Calculated properties

With ωB97M-V//r²SCAN+rVV10, we obtain for the reaction O-SiPh(OMe)2* + H2O + H2O → O-SiPh(OH)(OMe)* + MeOH + H2O (co-reactant's ligand exchange; following O-H* + SiPh(OMe)3 → O-SiPh(OMe)2* + MeOH; the grafted Si is bonded to one O of the surface) on SiO2(101) surface (α-cristobalite) bearing 4.9 OH/nm² as single silanols (1.63 nm² cell) (remark: r2SCAN+rVV10 missed its lab check on barriers; a higher saddle may lie on the way) a highest minimum-to-saddle barrier of 1.25 eV, a transition-state energy relative to the separated reactants of -0.01 eV and an E_rev‡, largest minimum-to-saddle rise of 1.01 eV.
Calculations on the reaction GeH3C4H9(g) → GeH2C4H9* + H* (dissociative adsorption) at neighbouring atoms of two dimers in one row (bare Si and bare Si) on adsorbate-free Si(001)-(2 × 1) (2.36 nm² cell) with rev-vdW-DF2//r²SCAN+rVV10 (remark: r2SCAN+rVV10 missed its lab check on barriers; a state with two lone dangling bonds may have a lower, spin-polarized form) yield an energy barrier relative to the adsorbed reactants of 0.34 eV, a transition-state energy relative to the separated reactants of -0.45 eV, a reverse barrier of 1.62 eV and an overall E_a (max. rise from any state to a later state) of 0.34 eV.
With RPBE//r²SCAN+rVV10, we obtain for the ligand transfer F* + TiCl4 → Cl* + TiFCl3, which hands Cl to a top In atom (originally bonded to 6 F; already with 2 Cl in place of as many F) on InF3(01-12) slab (1.17 nm² cell) (remark: r2SCAN+rVV10 missed its lab check on barriers; a lower path may exist; no saddle was found; the ligand ends on another atom) an activation barrier relative to the adsorbed state of -0.17 eV.
With rev-vdW-DF2//r²SCAN+rVV10, we obtain for the etch step (*Ge)GeCl3 + Cl(g) → *Ge• + GeCl4(g) (Cl• breaking the last Ge-Ge back bond; once the site has reacted with 2 HCl) on Ge(111) with one H on each top Ge atom (1.25 nm² cell) (remark: r2SCAN+rVV10 missed its lab check on barriers; a barrierless path may exist; semilocal DFT tends to lower or remove radicals' barriers) an activation barrier relative to the adsorbed state of 0.14 eV.
Calculations on the reaction N-H* + In(acac)3 → N-In(acac)2* + Hacac (first ligand exchange) on β-phase Si3N4(0001) at coverages of 6.0 NH2 nm⁻² and 6.0 NH nm⁻² (1.50 nm² cell) with HSE06-D3(BJ)//r²SCAN+rVV10 (remark: r2SCAN+rVV10 missed its lab check on barriers; a higher saddle may lie on the way; no saddle was found) yield an energy barrier relative to the adsorbed reactants of 1.62 eV and an overall barrier E_b (biggest climb from any state to a downstream state, up to and including desorption) of 1.62 eV.
Calculations on the reaction GeCl3* → GeCl2* + Cl* (decomposition of an adsorbed fragment; the group's Cl moves to a surface Ge atom that is two bonds from its site, and its Ge atom bonds to a surface Ge atom that is two bonds from its site) at the two atoms of one dimer (Ge-GeCl3 and Ge-Cl) on Ge-terminated Si(001)-(2×1), clean apart from the reaction site, with Ge as the top atomic layer (2.36 nm² cell) with RPBE//r²SCAN+rVV10 (remark: r2SCAN+rVV10 missed its lab check on barriers; a state with two lone dangling bonds may have a lower, spin-polarized form; may be too high, as neighbouring dimers tilt alike at a saddle) yield an E_act of 0.63 eV and a reverse barrier of 0.53 eV.
With rev-vdW-DF2//r²SCAN+rVV10, we obtain for the reaction AsH2C(CH3)3(g) + CH3* → AsHC(CH3)3* + CH4(g) (exchange with a surface group; the molecule's H atom bonds to the surface group's C atom, and the rest of the molecule stays on the surface) at a surface In atom on otherwise clean InAs(110) (a neighbouring As bears H, 1.57 nm² cell) (remark: not checked against measurements) an activation barrier relative to the adsorbed state of 1.03 eV, a transition-state energy relative to the separated reactants of 0.21 eV and a ΔE‡_rev (adsorbed products) of 1.48 eV.
With ωB97M-V//r²SCAN+rVV10, we obtain for the reaction SH* → S* + H* (decomposition of an adsorbed fragment; the group's H moves to a surface As atom that is three or more bonds from its site, and its S atom bonds to a surface Ga atom that is two bonds from its site) at a threefold atom at the trench's edge and the dimer atom that it bears (Ga-SH and As-H) on otherwise clean GaAs(001)-β2(2×4) (2.55 nm² cell) (remark: r2SCAN+rVV10 missed its lab check on barriers) an E_act of 1.23 eV and a reverse barrier of 0.45 eV.
With RPBE//r²SCAN+rVV10, we obtain for the reaction O-H* + SiHMe(OEt)2 → O-SiHMe(OEt)* + EtOH (first ligand exchange) on hydroxylated α-Al2O3(0001) with 15.3 bridging OH per nm² (1.37 nm² cell) (remark: r2SCAN+rVV10 missed its lab check on barriers; a higher saddle may lie on the way) an energy barrier relative to the adsorbed reactants of 1.43 eV, a transition-state energy relative to the separated reactants of 1.82 eV, a ΔE‡_rev (adsorbed products → TS) of 1.31 eV and an overall barrier E_b (biggest climb from any state to a downstream state, up to and including desorption) of 1.82 eV.